| Compound | Symmetry | Theory | Remark | Result |
|---|---|---|---|---|
| Fe5 O16 P4 | P-1 | r²SCAN | without scattering by spins | lattice thermal conductivity along the a axis at 300 K from the Boltzmann transport equation with r2SCAN 2.69 W/mK; lattice contribution to the thermal conductivity along b at 300 K (Boltzmann transport, r2SCAN meta-GGA) 2.68 W/mK; lattice thermal conductivity κ_L in the c direction at 300 K from the phonon BTE with the r2SCAN functional 2.25 W/mK; κ_L (avg., isotopically pure, 300 K, r2SCAN-BTE) 2.58 W/mK; largest principal value of the r2SCAN BTE lattice thermal conductivity tensor at 300 K 2.95 W/mK |
| chalcopyrite LiGaSe2 | - | r2SCAN+rVV10 | - | lattice thermal conductivity along the a axis at 300 K from the Boltzmann transport equation with r2SCAN 8.93 W/mK; lattice contribution to the thermal conductivity along b at 300 K (Boltzmann transport, r2SCAN meta-GGA) 8.93 W/mK; lattice thermal conductivity κ_L in the c direction at 300 K from the phonon BTE with the r2SCAN functional 13.15 W/mK; phonon mean free path at which the normalized cumulative κ_L reaches 0.5 (BTE with r2SCAN, T = 300 K) 135.8 nm; κ_L (avg., isotopically pure, 300 K, r2SCAN-BTE) 10.75 W/mK; relative weight of four-phonon processes in the scattering of heat-conducting phonons at 300 K (r2SCAN Boltzmann transport) 14.4 % |
| Li3As | P63/mmc | r²SCAN | - | lattice thermal conductivity along the a axis at 300 K from the Boltzmann transport equation with r2SCAN 3.35 W/mK; lattice contribution to the thermal conductivity along b at 300 K (Boltzmann transport, r2SCAN meta-GGA) 3.35 W/mK; lattice thermal conductivity κ_L in the c direction at 300 K from the phonon BTE with the r2SCAN functional 3.27 W/mK; phonon mean free path at which the normalized cumulative κ_L reaches 0.5 (BTE with r2SCAN, T = 300 K) 13.6 nm; κ_L (avg., isotopically pure, 300 K, r2SCAN-BTE) 3.34 W/mK; relative weight of four-phonon processes in the scattering of heat-conducting phonons at 300 K (r2SCAN Boltzmann transport) 11.0 % |
| As3 Sb1 Sn2 Zn2 | C2 | r2SCAN+rVV10 | - | lattice thermal conductivity along the a axis at 300 K from the Boltzmann transport equation with r2SCAN 13.39 W/mK; lattice contribution to the thermal conductivity along b at 300 K (Boltzmann transport, r2SCAN meta-GGA) 12.41 W/mK; lattice thermal conductivity κ_L in the c direction at 300 K from the phonon BTE with the r2SCAN functional 13.37 W/mK; phonon mean free path at which the normalized cumulative κ_L reaches 0.5 (BTE with r2SCAN, T = 300 K) 220.1 nm; κ_L (avg., isotopically pure, 300 K, r2SCAN-BTE) 13.32 W/mK; Γ_4ph/Γ_total of heat-carrying phonons (r2SCAN+vdW, 300 K) 10.8 % |
| Tb2Te3 | Fddd | r²SCAN | - | lattice thermal conductivity along the a axis at 300 K from the Boltzmann transport equation with r2SCAN 2.07 W/mK; lattice contribution to the thermal conductivity along b at 300 K (Boltzmann transport, r2SCAN meta-GGA) 2.29 W/mK; lattice thermal conductivity κ_L in the c direction at 300 K from the phonon BTE with the r2SCAN functional 2.09 W/mK; phonon mean free path at which the normalized cumulative κ_L reaches 0.5 (BTE with r2SCAN, T = 300 K) 70.6 nm; κ_L (avg., isotopically pure, 300 K, r2SCAN-BTE) 2.16 W/mK; relative weight of four-phonon processes in the scattering of heat-conducting phonons at 300 K (r2SCAN Boltzmann transport) 5.3 % |
| rock-salt MgSe | Fm-3m | r²SCAN | - | lattice thermal conductivity along the a axis at 300 K from the Boltzmann transport equation with r2SCAN 10.75 W/mK; lattice contribution to the thermal conductivity along b at 300 K (Boltzmann transport, r2SCAN meta-GGA) 10.75 W/mK; lattice thermal conductivity κ_L in the c direction at 300 K from the phonon BTE with the r2SCAN functional 10.75 W/mK; phonon mean free path at which the normalized cumulative κ_L reaches 0.5 (BTE with r2SCAN, T = 300 K) 86.9 nm; κ_L (avg., isotopically pure, 300 K, r2SCAN-BTE) 11.12 W/mK; relative weight of four-phonon processes in the scattering of heat-conducting phonons at 300 K (r2SCAN Boltzmann transport) 20.4 % |
| stannite Cu2ZnGeS4 | I-42m | r²SCAN | - | lattice thermal conductivity along the a axis at 300 K from the Boltzmann transport equation with r2SCAN 9.76 W/mK; lattice contribution to the thermal conductivity along b at 300 K (Boltzmann transport, r2SCAN meta-GGA) 9.76 W/mK; lattice thermal conductivity κ_L in the c direction at 300 K from the phonon BTE with the r2SCAN functional 8.49 W/mK; phonon mean free path at which the normalized cumulative κ_L reaches 0.5 (BTE with r2SCAN, T = 300 K) 171.0 nm; κ_L (avg., isotopically pure, 300 K, r2SCAN-BTE) 9.44 W/mK; relative weight of four-phonon processes in the scattering of heat-conducting phonons at 300 K (r2SCAN Boltzmann transport) 14.0 % |
| Mg3 P2 | P42/nmc | r2SCAN+rVV10 | - | lattice thermal conductivity along the a axis at 300 K from the Boltzmann transport equation with r2SCAN 5.08 W/mK; lattice contribution to the thermal conductivity along b at 300 K (Boltzmann transport, r2SCAN meta-GGA) 5.08 W/mK; lattice thermal conductivity κ_L in the c direction at 300 K from the phonon BTE with the r2SCAN functional 4.81 W/mK; phonon mean free path at which the normalized cumulative κ_L reaches 0.5 (BTE with r2SCAN, T = 300 K) 64.2 nm; κ_L (avg., isotopically pure, 300 K, r2SCAN-BTE) 5.04 W/mK; relative weight of four-phonon processes in the scattering of heat-conducting phonons at 300 K (r2SCAN Boltzmann transport) 4.8 % |